Simulation summary

| Crystal | Space group | System | Theory | Calculated band gap [eV] |
|---|---|---|---|---|
| GaNa4I5 | #12 | - | DFT (LDA) | 2.93 |
| In2CdCu2Se5 | #8 | - | PBE0 | 1.24 |
| C4H6N2S3 | #14 | - | HSE12 | 4.07 |
| LiCs2NF6 | #225 | under 6 GPa pressure | DFT-HSE06 | 4.13 |